Simulation summary

Q: What does PBEsol on HSE06 geometries give for tantalum replacing hafnium complexed with lanthanum replacing zirconium in HfZrO4 (space group Pc, #7) (polar orthorhombic phase, Hf and Zr in alternate (001) planes, charge +1, spin 1/2, about C1 symmetry, nucleus: Zr with 7 O at 2.02 to 2.27 Å, 2.12 Å from the atom with the most spin) (remark: a lower, rearranged state exists; the isotropic part is numerically unsure by about 3 MHz; the isotropic part lacks core polarization)?
A: The a_iso(⁹¹Zr) is 11.8 MHz.

Q: What does PBEsol on HSE06 geometries give for hafnium replacing zirconium complexed with gallium replacing zirconium in m-ZrO2 (charge 0, spin 1/2, about C1 symmetry, nucleus: Zr with 7 O at 2.03 to 2.28 Å, 2.28 Å from the atom with the most spin) (remark: a lower, rearranged state exists; the isotropic part is numerically unsure by about 3 MHz; the isotropic part lacks core polarization)?
A: The a_iso(⁹¹Zr) is 7.02 MHz.